Calculated properties

formula; space group; case; theory; result; observed
Au4 In1 Sn1; C2, No. 5; -0.8% biaxial strain in the (001) plane; GGA-PBEsol; "lattice constant a 8.638 Å; lattice constant b 4.879 Å; lattice constant c 6.476 Å; density 14.58 g/cm³; mean distance to the nearest neighbour 2.819 Å; shortest distance from Au to its first shell of neighbours 2.819 Å"; -
Ge2 La1 Pd2; I4/mmm, No. 139; at 8 GPa; LDA; "lattice constant a 4.217 Å; lattice constant c 9.863 Å; density 9.411 g/cm³; mean distance to the nearest neighbour 2.587 Å"; Ge2 La1 Pd2 (CeAl2Ga2 type, I4/mmm) at ambient pressure: a = 4.338, c = 10.063 Å